| Crystal | Symmetry | System | Functional | Remark | Result |
|---|---|---|---|---|---|
| α-GeSe | Pnma | Sc on Ge's site | r²SCAN+rVV10 | - | Bader charge of the Sc atom in charge state +1 1.76 e; Bader charge of the Sc atom in charge state -1 1.67 e |
| beta-Si3N4 | P63/m | Si on N's site next to Ti on Si's site, charge 0, spin 1/2, on the N site with 3 Si at a mean 1.73 Å, about Cs symmetry, nucleus: Si with 4 N at 1.71 to 1.75 Å, 3.62 Å from the atom with the most spin, mean of 2 alike | PBEsol on HSE06 geometries | the isotropic part lacks core polarization | isotropic ²⁹Si hyperfine parameter A<sub>iso</sub> -5.69 MHz; b(²⁹Si) (A∥ = a + 2b) -0.48 MHz |